1. amorphous TiO2 network, reaction Ti-O + HF → Ti-F + H-O of one molecule with one Ti-O bond, at one 1.78 Å bond picked for a low transition state, with the attacked Ti bonded to 5 O, and the leaving O to 2 Ti at an angle of 131° to the bond, with the molecule beside it, before it reacts: r2SCAN+rVV10 (remark: a learned potential made the glass; other bonds change too) distance from the attacked Ti to the leaving O 1.82 Å, distance from the attacked Ti to the molecule's F 2.81 Å, distance from the molecule's F to the transferred H 0.97 Å, distance from the leaving O to the transferred H 1.59 Å
2. decomposition Si2H6* → SiH3SiH2* + H* over MnP-structured RhSi (011), Si termination, axes b < a < c: harmonic transition-state theory on optB88-vdW//rev-vdW-DF2 (remark: the same calculation in rev-vdW-DF2 missed its lab check on barriers; an adsorbate has partly split; no saddle, as the path falls straight to the products) log10 of the backward rate constant in s⁻¹ (300 °C, per site at unit coverages) 3.6
3. gaseous La(iPrCp)2, name: bis(isopropylcyclopentadienyl)lanthanum: B2GP-PLYP-D3(BJ)//ωB97X-D3(BJ) (remark: not checked against measurements; not a one-electron transition, so may not be a spectrum's first strong band) vertical electron affinity 0.30 eV
4. a-InGaZnO4 (cooling rate 3 K/ps), O atom (bonded to 1 In and 3 Ga; to 1 In and 2 Ga without the defect; 2.88 Å from the defect) at interstitial H (charge -1; as a hydroxyl; nearest metals In at 2.3 Å, Ga at 2.5 Å, In at 2.5 Å, Ga at 2.8 Å and Zn at 3.0 Å): r2SCAN (remark: not checked against measurements; a learned potential made the glass; metals trap two of the electrons, and in HSE06 such forms are almost never as stable as charge +1; without the cell's charged background, about 0.2 eV higher per unit of positive charge; with the core hole its sign may differ) initial-state O 1s binding-energy shift (relative to its element's mean in the defect-free film) 0.26 eV, initial-state O 1s binding-energy shift (relative to the same atom without the defect) 0.00 eV
5. gaseous As(tBu)Cl2, name: (tert-butyl)dichloroarsine: B2GP-PLYP-D3(BJ)//ωB97X-D3(BJ) (remark: not checked against measurements) adiabatic ionization energy 8.77 eV, adiabatic electron affinity 1.24 eV, anion vertical detachment energy 2.94 eV
6. amorphous gallium-zinc oxide (1:1 Ga:Zn), Ga atom (neighbours O at 1.88, 1.91, 1.93, 2.01 and 2.02 Å; nearest metal Ga at 3.13 Å), defect-free, quenched sample 2: HSE06 ΔSCF on r2SCAN geometries (remark: not checked against measurements; a learned potential made the glass) core-level Ga 2p binding-energy shift (relative to its element's mean in the defect-free film) -0.12 eV
7. monoclinic gallium sesquioxide, magnesium substituting for gallium, charge 0, spin 1/2, on the Ga site with 6 O at a mean 2.00 Å, about C1 symmetry, nucleus: O with 3 Ga at 1.85 to 1.93 Å, 2.78 Å from the atom with the most spin: r2SCAN on HSE06 geometries quadrupole coupling eQVzz/h of ¹⁷O 6.25 MHz, net spin on the atom (in its Voronoi cell) 0.040 electrons
8. F in the symmetric tilt Σ3(111)/[1-10] GB of fcc Ir, one solute atom per 0.77 nm²: PBEsol (remark: the same calculation in r2SCAN missed its lab check) segregation energy from a substitutional site in bulk Ir (negative if bound) (most stable site) -0.30 eV
9. the aqueous cleavage of the Al-F bond of AlF2(H2O)3-F by HF, 3 further explicit waters, etchant at 1 mol/L, a path on which the metal first binds the new group: ωB97M-V/C-PCM//B3LYP-D4 (remark: this method missed its lab check; ωB97M-V's barriers on metals are below measured ones) Gibbs energy barrier at 25 °C (largest rise from the reactants or any minimum reached first) 26.9 kJ/mol, log10 of the Eyring rate per bond in s⁻¹ (25 °C, 1 mol/L of etchant) 8.1
10. SiO2 film on the Si(001) substrate in model 3, Si atom (bonded to 4 Si at 2.36 to 2.43 Å; 0.5 Å into the Si from the interface) in a stack: PBEsol ΔSCF on HSE06 geometries (remark: atoms' shifts narrowly missed their lab check; one small model of the interface; the frozen core made Si's shifts 12% too large in test molecules) core-level Si 2p binding-energy shift (relative to the mean line inside the Si) 0.08 eV, initial-state part of the Si 2p shift (relative to the mean line inside the Si) -0.03 eV, final-state (screening) part of the Si 2p shift (relative to the mean line inside the Si) 0.11 eV
11. aluminium antimonide [F-43m], substitutional Sn on the Sb site at the (111) intrinsic stacking fault, charge -1: r2SCAN (VASP) (remark: not checked against measurements; uncertain by about 0.005 eV from the potential step across the fault) segregation energy (on the site nearest the fault plane, negative if bound, from the side of the polar fault on which the guest's energy is lower) 0.009 eV, segregation energy (on the lowest site near the fault, negative if bound, from the side of the polar fault on which the guest's energy is lower) 0.005 eV
12. free-standing (-101) slab of monoclinic (P21/c) ZrO2 with 8 cation layers, with 3 H2O taken up on each face per 35 Å² cell: one-shot HSE06 on r2SCAN+rVV10 orbitals and geometries (remark: not checked against measurements; sensitive to the arrangement of H; the k-mesh can miss a band edge) ionisation energy (mean of both faces) 7.19 eV, electron affinity (mean of both faces) 1.68 eV, calculated band gap (counting any surface states) 5.51 eV
13. hydroxylated rutile SnO2(110), with 4.7 terminal OH and 4.7 bridging OH per nm², after replacing 0.8 OH per nm² by Cl, reaction OH(surface) + HCl(g) → Cl(surface) + H2O(g), 1.29 nm² cell: rev-vdW-DF2//r2SCAN+rVV10 (remark: not checked against measurements; sensitive to the slab's thickness) mean reaction energy (from zero up to this coverage) -0.35 eV
14. bare Cu(111), tetrakis(dimethylamido)hafnium adsorbed on a full inhibitor layer of 1-hexyne (bound by BuCCH → C6H9* + ½ H2; 6.1 per nm²), less one molecule per cell,, 1.48 nm² cell: transition-state theory on optB88-vdW//r2SCAN+rVV10 (remark: not checked against measurements; the reference layer relaxed to a lower form; with estimated vibrations) Arrhenius activation energy of molecular desorption (250 °C) 0.98 eV, log10 of the rate constant of molecular desorption in s⁻¹ (150 °C) 7.4, log10 of the rate constant of molecular desorption in s⁻¹ (250 °C) 9.6, log10 of the rate constant of molecular desorption in s⁻¹ (350 °C) 11.1
15. gaseous triphenylbismuth (BiPh3), C atom (bonded to 2 C and Bi; one of 3 alike), isolated molecule: r2SCAN+rVV10 bond length C-C 1.39 Å, bond length C-Bi 2.25 Å
16. As-substituted tetragonal WSi2(112) (Si-terminated, one Si → As, site depth 2.5 Å): BEEF-vdW on rescaled rev-vdW-DF2 geometries (remark: the same calculation in rev-vdW-DF2 missed its lab check on pure metals) substitution energy (As taken from gaseous AsH3 minus 3/2 H2, Si returned to solid Si) 0.22 eV, segregation energy (from the like site 4.4 Å deep, negative if this site is favored) 0.09 eV
17. Rh(001)/P4mm-KNbO3(001)/Rh(001) junction in short circuit, 17 cation planes thick, ending in KO, fcc Rh strained to fit the film, abrupt single-domain model: RPBE on r2SCAN+rVV10 geometries (remark: not checked against measurements; a band edge is near the Fermi level in r2SCAN+rVV10, so carriers may spill into the film) out-of-plane electric field in the film (negative if it opposes the polarization) -1.8 MV/cm
18. amorphous In-Ga oxide (In:Ga = 3:1), O atom (neighbours In at 2.04 Å (which has 4 O), In at 2.06 Å (5 O), In at 2.09 Å (5 O); 2.54 Å from the defect) at an O vacancy (charge 0; the missing O was bonded to 2 In and 1 Ga; nearest metals Ga at 1.6 Å, In at 2.2 Å, In at 2.6 Å, Ga at 3.0 Å and In at 3.6 Å): HSE06 on r2SCAN geometries (remark: such values missed their lab check; a learned potential made the glass) quadrupole coupling C_Q of ¹⁷O 7.11 MHz, field-gradient asymmetry η 0.43
19. non-crystalline SiO2 with 4.1 surface OH per nm², reaction O-H* + O-Si(nPr)Cl2* → (O)2Si(nPr)Cl* + HCl (later ligand exchange; following O-H* + Si(nPr)Cl3 → O-Si(nPr)Cl2* + HCl; the grafted Si is bonded to one O of the surface), 1.45 nm² cell: ωB97M-V//r2SCAN+rVV10 (remark: not checked against measurements; one patch of a glass that a learned potential made) reaction energy (to the separated products) 0.54 eV, reaction energy (to the adsorbed products, before desorption) 0.27 eV, desorption energy of the gaseous product 0.27 eV
20. outward hopping of atomic N at the Ru(0001) facet, the most weakly bound atom of an adsorbed layer of 5.2 N atoms/nm² (3 per cell), with the others left on the surface, from its most stable site up to 2.15 Å deep to that on the surface: r2SCAN+rVV10 on rescaled rev-vdW-DF2 geometries (remark: not checked against measurements) overall barrier (without zero-point energy) 0.97 eV
21. the gas-phase reaction Ge(OtBu)2 → Ge(OtBu) + OtBu: CCSD(T)//PBE0-D3(BJ) (remark: not checked against measurements) bond dissociation enthalpy at 298 K 392.0 kJ/mol
22. interstitial C at the coincidence interface of tetragonal MoSi2(110) with N-terminated wurtzite AlN(000-1), most stable site, one solute atom per 0.71 nm², matched at 4:9 surface cells, rotated by 0.1°, AlN strained by -2.8% and -3.1%: r2SCAN (remark: an idealized interface, with no sites tried inside the AlN) shortest C-Si distance from the solute 2.01 Å, shortest C-Mo distance from the solute 2.57 Å, Bader charge of the C solute -2.37 e, Voronoi volume of the C solute 12.0 Å³
23. a-InGaZnO (In:Ga:Zn = 3:1:1), O atom (bonded to 3 In and 1 Ga at 1.86 to 2.50 Å), defect-free, quenched sample 1: HSE06 on r2SCAN geometries (remark: such values missed their lab check; a learned potential made the glass) quadrupole coupling C_Q of ¹⁷O -3.44 MHz
24. gas-phase dissociative electron attachment e⁻ + BCl(OMe) → BCl⁻ + OCH3: ωB97M-V//ωB97X-D3(BJ) (remark: not checked against measurements) thermochemical threshold energy at 0 K 4.12 eV
25. Hf-substituted rutile TiO2 (1 Hf_Ti per 8-f.u. cell), (110) film at 0% biaxial strain, space group C2/m, the ideal rutile cell's axes a ≤ b: LDA (remark: the same calculation in r2SCAN+rVV10 missed its lab check; for one orientation of the dopants; r2SCAN+rVV10 missed a lab check of how strain shifts anatase's soft mode; undoped rutile TiO2 comes out much too soft) soft-mode frequency along a 50 cm-1, soft-mode frequency along b 50 cm-1, soft-mode frequency along c 84 cm-1, soft-mode share of the ionic permittivity along a 0.34, soft-mode share of the ionic permittivity along b 0.34, soft-mode share of the ionic permittivity along c 0.46
26. F⁻-promoted aqueous Si-Si hydrolysis in SiH2(SiH3)-SiH3 (Si cluster model), 3 further explicit waters, etchant at 1 mol/L, direct path with no adduct: r2SCAN-D4/SMD//B3LYP-D4 (remark: this method missed its lab check; rough, as its top isn't a saddle) Gibbs energy barrier at 25 °C (largest rise from the reactants or any minimum reached first) 116.0 kJ/mol, log10 of the Eyring rate per bond in s⁻¹ (25 °C, 1 mol/L of etchant) -7.5
27. hydrogen-occupied oxygen vacancy (one H) in a-In-Ga-Zn-O, metal atomic ratio In:Ga:Zn = 1:1:4, charge -1, with H bonded to Zn at 1.62 Å, Zn at 1.80 Å, Zn at 2.23 Å, and 2.46 Å from the nearest O: r2SCAN (remark: a learned potential made the glass; this method's wavenumbers just missed their lab check) highest harmonic wavenumber of H 1608 cm-1, Bader charge of H -0.45 e
28. a single N adatom on bare β-Mo2N(001): rev-vdW-DF2 (remark: the same calculation in r2SCAN+rVV10 missed its lab check on barriers) hopping diffusion barrier in the easiest direction 1.335 eV, hopping diffusion barrier in the second easiest direction 2.317 eV
29. Ta(NMe2)5 adsorbed on TiN(111), with a full layer of O in the places of the next N, and H on one O in three, coverage 0.62 per nm², reacted: TaC10H31N5 (with H from the surface, unbound): r2SCAN+rVV10 (remark: not checked against measurements; an idealized termination; other products may be lower) reactive adsorption energy from the gas (negative if exothermic) -1.30 eV
30. gallium monoarsenide [F-43m], silicon on the arsenic sublattice at the Ga-core 90° Shockley partial dislocation, Burgers vector 1/6⟨112⟩, line along ⟨110⟩, glide plane (111), core structure: glide set, with the double-period reconstruction, one defect per 16.0 Å of line: r2SCAN (remark: not checked against measurements; includes the potential of a charged line, which depends on the cell) transition level above the bulk valence band (+1/-1, at the core) 0.49 eV
31. AlMe2Cl adsorbed on bare α-MoO3(010), coverage 0.77 per nm², intact: HSE06-D3//r2SCAN+rVV10 (remark: not checked against measurements; the gap nearly closes, so it's sensitive to the cell and method; at best metastable, as a reacted form is lower in r2SCAN+rVV10) adsorption energy (against half a free [AlMe2Cl]2 molecule) -0.12 eV
32. V_Hf defect in a suspended 1T-HfSe2 monolayer: rev-vdW-DF2 (remark: such values missed their lab check) transition level above valence band (0/-2) 0.49 eV, transition level below conduction band (0/-2) 0.08 eV, transition level relative to the vacuum level (0/-2) -5.20 eV